{"compound": "TiCu2Ga", "space_group": "Fm-3m", "method": "DFT-PBEsol", "electronic density of states near the Fermi level (within about 0.2 eV) [states/eV per atom]": 0.409, "average v_F [10⁵ m/s]": 5.050, "direction-averaged ω_p [eV]": 4.742, "orientationally averaged ρλ figure of merit [10⁻¹⁶ Ω m²]": 11.42}
{"compound": "MnB4 (manganese tetraboride)", "space_group": "Pnnm", "method": "r2SCAN+SOC", "electronic density of states near the Fermi level (within about 0.2 eV) [states/eV per atom]": 0.109, "largest local magnetic moment (spin contribution) [Bohr magnetons]": 0.717, "maximum on-site orbital magnetic moment (absolute value) [Bohr magnetons]": 0.000}
{"compound": "VCrC", "space_group": "P3m1", "method": "TPSS", "electronic density of states near the Fermi level (within about 0.2 eV) [states/eV per atom]": 0.553, "average v_F [10⁵ m/s]": 3.560}
{"compound": "ZrIrNiSi2", "space_group": "I-4m2", "method": "PBEsol+SOC", "electronic density of states near the Fermi level (within about 0.2 eV) [states/eV per atom]": 0.555}
{"compound": "Ta2W5", "space_group": "R-3m", "method": "DFT-HSE06", "electronic density of states near the Fermi level (within about 0.2 eV) [states/eV per atom]": 0.308}
{"compound": "CoNi2Al3", "space_group": "P4/mmm", "method": "WC", "electronic density of states near the Fermi level (within about 0.2 eV) [states/eV per atom]": 0.480}
{"compound": "3R-niobium diselenide", "system": "(0001)-plane biaxial strain: -1%", "method": "GFN1-xTB (tight binding)", "remark": "doubtful: it relaxed to a cell whose proportions differ from the given one's by over 8%", "electronic density of states near the Fermi level (within about 0.2 eV) [states/eV per atom]": 1.464, "average v_F [10⁵ m/s]": 1.283, "strain-induced change in total energy [meV per atom]": 0.829, "⟨σ_∥⟩ (tension positive) [GPa]": -1.026}
{"compound": "TaRh2B4", "space_group": "Immm", "system": "+1.5% uniaxial deformation along [001], cell otherwise fixed", "method": "DFT-r2SCAN", "electronic density of states near the Fermi level (within about 0.2 eV) [states/eV per atom]": 0.212, "strain-induced change in total energy [meV per atom]": 3.675, "uniaxial stress (tension positive) [GPa]": 8.151}
{"compound": "MgAgZn2", "space_group": "I4/mmm", "method": "DFT-r2SCAN", "electronic density of states near the Fermi level (within about 0.2 eV) [states/eV per atom]": 0.244, "average v_F [10⁵ m/s]": 10.85, "direction-averaged ω_p [eV]": 7.485, "ω_p (basal plane) [eV]": 8.098, "ω_p ∥ c [eV]": 6.075, "orientationally averaged ρλ figure of merit [10⁻¹⁶ Ω m²]": 11.24}
{"compound": "Hf3C2N", "space_group": "I4/mmm", "method": "DFT-PBEsol", "electronic density of states near the Fermi level (within about 0.2 eV) [states/eV per atom]": 0.199, "Voigt–Reuss–Hill shear modulus [GPa]": 202.6, "Young's modulus (Voigt–Reuss–Hill average) [GPa]": 483.2, "c12 [GPa]": 156.0, "c13 [GPa]": 108.2, "c44 [GPa]": 185.9}
{"compound": "CdPtSn2O6", "space_group": "Cmmm", "method": "rev-vdW-DF2", "electronic density of states near the Fermi level (within about 0.2 eV) [states/eV per atom]": 0.080}
{"compound": "V5Fe", "space_group": "P4/mmm", "method": "DFT-r2SCAN", "electronic density of states near the Fermi level (within about 0.2 eV) [states/eV per atom]": 0.934}
{"compound": "BaRuP", "space_group": "P4/nmm", "method": "mBEEF", "electronic density of states near the Fermi level (within about 0.2 eV) [states/eV per atom]": 0.568}
{"compound": "AuF2 (gold difluoride)", "space_group": "Cmce", "system": "+2% uniaxial deformation along [001], cell otherwise fixed", "method": "r2SCAN+D3(BJ)", "electronic density of states near the Fermi level (within about 0.2 eV) [states/eV per atom]": 0.439, "strain-induced change in total energy [meV per atom]": 1.017, "uniaxial stress (tension positive) [GPa]": 1.069}
{"compound": "BaPt3Ag2", "space_group": "P6/mmm", "method": "DFT-PBEsol", "electronic density of states near the Fermi level (within about 0.2 eV) [states/eV per atom]": 0.353}
{"compound": "Mn3FeRh2", "space_group": "P4/mmm", "method": "DFT-r2SCAN", "electronic density of states near the Fermi level (within about 0.2 eV) [states/eV per atom]": 1.011, "spin polarisation in the vicinity of the Fermi level [%]": 8.85, "largest local magnetic moment (spin contribution) [Bohr magnetons]": 3.787}
{"compound": "Ti3RhCo2", "space_group": "P4/mmm", "method": "DFT-r2SCAN", "electronic density of states near the Fermi level (within about 0.2 eV) [states/eV per atom]": 0.751, "spin polarisation in the vicinity of the Fermi level [%]": 51.57, "largest local magnetic moment (spin contribution) [Bohr magnetons]": 1.490}
{"compound": "La2Co3Ge", "space_group": "R-3m", "system": "lattice fixed to that of La2Rh3Ge", "method": "DFT-HSE06", "electronic density of states near the Fermi level (within about 0.2 eV) [states/eV per atom]": 0.584}
{"compound": "Ti2V3Pd", "space_group": "R-3m", "method": "DFT-HSE06", "electronic density of states near the Fermi level (within about 0.2 eV) [states/eV per atom]": 0.584}
{"compound": "Ti2Pt2NiCuAl2", "space_group": "P-4m2", "system": "-3% [001] uniaxial strain", "method": "HSEsol", "electronic density of states near the Fermi level (within about 0.2 eV) [states/eV per atom]": 0.378, "strain-induced change in total energy [meV per atom]": 1.275, "uniaxial stress (tension positive) [GPa]": -0.819}
{"compound": "CuBiOTe", "space_group": "P4/nmm", "system": "-0.75% [100] uniaxial strain", "method": "v2-sregTM", "electronic density of states near the Fermi level (within about 0.2 eV) [states/eV per atom]": 0.076}
{"compound": "Mg4Rh3Ni", "space_group": "R-3m", "method": "DFT-HSE06", "electronic density of states near the Fermi level (within about 0.2 eV) [states/eV per atom]": 0.360}
{"compound": "Zr2ZnAl", "space_group": "P4/mmm", "method": "optB86b-vdW", "electronic density of states near the Fermi level (within about 0.2 eV) [states/eV per atom]": 0.833, "average v_F [10⁵ m/s]": 3.290}
{"compound": "LaYSnSe", "space_group": "R3m", "method": "LAK", "electronic density of states near the Fermi level (within about 0.2 eV) [states/eV per atom]": 0.297, "average v_F [10⁵ m/s]": 4.320}